Calculated properties

2H-Si0.5Ge0.5, (0001)-plane biaxial strain: +2.4%; Tersoff (force field); strain-induced change in total energy: 14.72 meV/atom; average in-plane stress (σ_xx + σ_yy)/2 (tensile > 0): 4.451 GPa
cubic zirconium silicate in F-43m; DFT (LDA); enthalpy of formation: -3.18 eV per atom; vs experiment: ZrSiO4 (phase not stated): formation enthalpy -2036 kJ/mol (298 K)
half-Heusler BiNiMg in F-43m; CHGNet 0.3.0 (machine-learned potential) (remark: without LO-TO splitting); ω_max(Γ): 164 1/cm
monoclinic ordered Ga0.5Al0.5P in Cm; DFT (PBE); mean atomic volume: 20.9 Å³ per atom
orthorhombic HfTi2CN2 in Immm, at 4 GPa; vdW-DF-C09; density of states within about 0.2 eV of the Fermi energy: 0.325 states/eV per atom
cubic Pt3Ge in Pm-3m, at the lattice parameters of Pt3Sn; PET-OMAD-S (machine-learned potential); bulk modulus B: 151 GPa
FeMgClBr3, freestanding sheet; WC; density of states within about 0.2 eV of the Fermi energy: 0.645 states/eV per atom; degree of spin polarisation around E_F: -100 %; largest local magnetic moment (spin contribution): 3.424 μB
orthorhombic ordered Hf0.5Ti0.5Si2 in Amm2; DFT (PBE) (remark: doubtful: it includes the strain energy of another functional's geometry); enthalpy of formation: -0.56 eV per atom
rock-salt PbTe in Fm-3m, -1.5% biaxial strain in the (110) plane, other dimensions held; GW (G0W0 from PBE); calculated minimum direct energy gap: 1.090 eV; vs experiment: unstrained PbTe (rocksalt, Fm-3m): smallest direct gap 0.32 eV (300 K)
orthorhombic GeSi2 in Imm2, at 2 GPa; DFT (LDA); mean atomic volume: 19.8 Å³ per atom
rhombohedral BiRbO2 in R-3m; PBE0@PBE; calculated band gap: 2.45 eV
TiPt3Si4 in Pm; DFT (PBEsol) (remark: doubtful: it includes the strain energy of another functional's geometry); enthalpy of formation: -0.65 eV per atom